First-principles data

## monoclinic Co3PtTe8 in C2/m
r2SCAN+rVV10 results
E_f: -0.23 eV/atom

## orthorhombic BiInTe in Pnma
hybrid DFT (HSE06) results
volume per atom: 36.0 A^3/atom